At the HSE06-D3(BJ)//r2SCAN+rVV10 level, the etch step *OH + *OH → *O + H2O(g) (H2O forming from OH and a neighbouring OH; once the site has reacted with 2 HF) on clean rutile GeO2(110) surface (1.07 nm² surface cell) (remark: not checked against measurements; a better way to the gas may need less; sensitive to the slab's thickness) shows a desorption energy of the gas-phase product of 1.84 eV.

At the HSE06-D3(BJ)//r2SCAN+rVV10 level, the reaction N-SiH2I* + NH2 → N-SiH2(NH2)* + I (ligand's substitution by a radical; following N-H* + SiH2I2 → N-SiH2I* + HI; the grafted Si is bonded to one NH of the surface) on β-phase Si3N4(0001) at coverages of 6.0 NH2 nm⁻² and 6.0 NH nm⁻² (1.50 nm² supercell) (remark: not checked against measurements; its electronic state is in doubt; the products apart lie too high, without the free I atom's spin-orbit coupling) shows a gaseous product desorption energy of 0.48 eV.